First-principles data

Q: What does r2SCAN+rVV10 give for the potassium nickel telluride K2NiTe2 (space group Immm, orthorhombic)?
A: The first-step gravimetric O2 capacity is 1.0 %.

Q: What does r2SCAN+rVV10 give for the potassium telluride K2Te3 (space group Imma, orthorhombic)?
A: The first-step gravimetric O2 capacity is 5.2 %.